[HSE06 on r2SCAN geometries] amorphous InGaO_x (In/Ga = 1/5), Ga atom (bonded to 4 O; 3.59 Å from the defect) at interstitial H (charge +1; as a hydroxyl; nearest metals Ga at 2.3 Å, Ga at 2.5 Å, Ga at 2.5 Å, Ga at 2.7 Å and Ga at 3.2 Å) (remark: such values missed their lab check; a learned potential made the glass): ⁷¹Ga quadrupolar coupling constant C_Q = 23.9 MHz
[r2SCAN meta-GGA] polar Pca2₁ Hf0.5Zr0.5O2 with cation-site fractions of 6.25% Ge and 6.25% Ce, stress-free, one quasi-random Hf14Zr14Ge2Ce2O64 cell, uniform polarization reversal with oxygen crossing the cation planes, through Pbcm (remark: the same calculation in r2SCAN+rVV10 missed its lab check; real films switch at far lower fields): intrinsic coercive field from the maximum slope of the switching path, forward = 19.3 MV/cm, intrinsic coercive field from max. dE/dP along the path, backward switching = 17.9 MV/cm
[harmonic transition-state theory on rev-vdW-DF2] the reaction HCOOH* → CHOH* + O* on Mo(321) precovered with 3.6 N(CH3)2 per nm², 1.11 nm² cell (remark: this method missed its lab check on clean surfaces' barriers; any barrier to entering the layer is left out): log10 of the reactive sticking probability at 300 °C, assuming no blocking by the layer = 0.0
[r2SCAN meta-GGA] non-crystalline In–Ga–Zn oxide with [In]:[Ga]:[Zn] = 3:1:1, In atom (bonded to 5 O; 2.62 Å from the defect) at interstitial H (charge +1; as a hydroxyl; nearest metals Zn at 2.4 Å, In at 2.6 Å, In at 2.7 Å, In at 2.8 Å and In at 3.4 Å) (remark: not checked against measurements; a learned potential made the glass; without the cell's charged background, about 0.2 eV higher per unit of positive charge; with the core hole its sign may differ): In 1s BE shift (initial state only) vs. mean In BE of the defect-free film = 0.22 eV, initial-state In 1s core-level shift (CLS) from the same atom's binding energy in the pristine structure = 0.25 eV
[r2SCAN meta-GGA] amorphous Ga2O3, O atom (bonded to 3 Ga; 2.62 Å from the defect) at an O vacancy holding one H (charge -1; as H on metal; the missing O was bonded to 3 Ga; nearest metals Ga at 1.4 Å, Ga at 1.5 Å, Ga at 2.6 Å, Ga at 2.8 Å and Ga at 3.4 Å) (remark: such values missed their lab check; a learned potential made the glass; the structure isn't a minimum in HSE06; metals trap two of the electrons): ¹⁷O QCC (C_Q) = 4.87 MHz, asymmetry parameter η of the electric field gradient tensor = 0.70
[transition-state theory on RPBE with r2SCAN+rVV10's prefactor] a single Co adatom on Pt(100) (remark: the same calculation in r2SCAN+rVV10 missed its lab check on barriers): per-path rate constant for hopping in the lowest-barrier direction at 25 °C = 0.00012 s⁻¹, per-path rate constant for hopping in the lowest-barrier direction at 100 °C = 0.25 s⁻¹, per-path rate constant for hopping in the lowest-barrier direction at 250 °C = 1600 s⁻¹, per-path rate constant for hopping in the lowest-barrier direction at 400 °C = 210000 s⁻¹
[r2SCAN+rVV10] SiO2(101) (α-cristobalite, 4.9 single silanols/nm²), reaction O-GaMe2* + MeNH2 → O-GaMe(NHMe)* + CH4 (co-reactant's ligand exchange; following O-H* + GaMe3 → O-GaMe2* + CH4; the grafted Ga is bonded to one O and one OH of the surface), 1.63 nm² cell (remark: includes a rearrangement of the surface): ZPE correction to the pre-reaction adsorption energy = 0.05 eV
[r2SCAN meta-GGA] H interstitial near the Si(111) interface with Si3N4, 0.6 Å into the amorphous Si3N4 from interface 1, bonded to 1 N at charge +1, bonded to 1 Si at charge -1 (remark: one site in one model; its rebonding leaves an atom further out short of a bond; its depth differs with its charge; the same calculation in HSE06 missed its lab check): effective correlation energy U_eff at charge state 0 = -3.00 eV
[r2SCAN+rVV10] single Ti atom adsorbed on the Au(111) surface at a biaxial tensile strain of 3% (remark: this method missed its lab check on metal adatoms; the adatom is metastable, as it's lower once it enters or rearranges the surface; functionals disagree on its spin): adatom adsorption energy, E_ads = E(slab+atom) − E(slab) − E(atom) = -3.925 eV
[r2SCAN meta-GGA] phosphorus vacancy in the vicinity of the interface between a pseudomorphic In0.5Ga0.5P layer and GaAs(001), 3.5 Å into the In0.5Ga0.5P from interface 1, at a site bonded to 2 Ga + 2 In (remark: one site in one model; one charge is only metastable; includes a wider rearrangement of the stack; the same calculation in HSE06 missed its lab check): -1/-2 trap level above the GaAs valence band edge = 1.05 eV
[r2SCAN meta-GGA] Ru at the Mo(110)/TaN(0001) coincidence interface with Ta-terminated WC-type TaN, one solute atom per 1.05 nm², matched at 15:14 surface cells, rotated by 0.4°, TaN strained by 1.4% and -0.7% (remark: not checked against measurements; an idealized interface, with no sites tried inside the TaN; the host has moments that may be an artifact): surface segregation energy E_seg^surf relative to substitution in bulk Mo, solute on the Mo fracture surface (negative if bound) = -0.62 eV
[HSE06 at r2SCAN's lattice] zincblende indium phosphide, S_{P}-Be_{In}, charge 0, C3v symmetry: Be–P separation averaged over 3 neighbours of the defect's beryllium atom (64-site supercell, single-k-point sampling) = 2.249 angstrom
[G0W0@ωB97X-D3(BJ)//ωB97X-D3(BJ)] gaseous GaMe2(OH2), name: aquadimethylgallium (remark: not checked against measurements): ionisation energy of occupied level 1, counted from the highest, degenerate levels grouped = 6.4 eV, ionisation energy of occupied level 2, counted from the highest, degenerate levels grouped = 9.2 eV, ionisation energy of occupied level 3, counted from the highest, degenerate levels grouped = 9.6 eV, ionisation energy of occupied level 4, counted from the highest, degenerate levels grouped = 11.9 eV, ionisation energy of occupied level 5, counted from the highest, degenerate levels grouped = 12.4 eV, ionisation energy of occupied level 6, counted from the highest, degenerate levels grouped = 13.4 eV
[optB88-vdW//rev-vdW-DF2] breakdown of (CH3)2NNH2* into N(CH3)2* and NH2* on an Ir(111) surface carrying a preadsorbed Cl layer of 7.8 atoms per nm², 1.03 nm² cell (remark: the same calculation in rev-vdW-DF2 missed its lab check on clean surfaces' barriers; the barrier may be too high, as the path starts above the reactants' lowest state; the saddle has no imaginary mode on a rigid slab; the layer rearranges into a higher form than its reference, and a lower one may exist; the search may have missed a lower arrangement of the layer): forward activation barrier from the adsorbed reactant = 1.51 eV, transition-state energy relative to that on the clean surface, both referenced to the gas phase = 1.74 eV
[PBEsol on r2SCAN geometries] N3Nb4 (space group I4/mmm, no. 139), Ti in solid solution, rich limits set by the pure elements or spontaneous vacancies, ignoring other compounds (remark: not checked against measurements): equilibrium activation energy for diffusion by the interstitial mechanism, relative to its most stable site (Nb-rich limit) = 8.69 eV, equilibrium activation energy for diffusion by the interstitial mechanism, relative to its most stable site (N-rich limit) = 10.73 eV
[DFT (PBEsol)] cluster of 5 Zn atoms on the clean (100) surface of distorted cubic TaN, lowest form found, unreacted with the surface (remark: the same calculation in r2SCAN+rVV10 missed its lab check; a larger cell may hold a lower, longer shape; a soft, vacancy-free slab, unlike the real crystal): energy released per atom when isolated adatoms aggregate into the cluster (positive if exothermic) = 0.45 eV, energy to remove one atom from the cluster as an isolated adatom = 0.77 eV, formation energy per atom with respect to bulk metal = 0.44 eV, average energy per atom needed to remove all atoms of the cluster from the surface to vacuum as free atoms = 1.14 eV, reaction energy for dissociation into adsorbed fragments of 3 and 2 atoms = 0.82 eV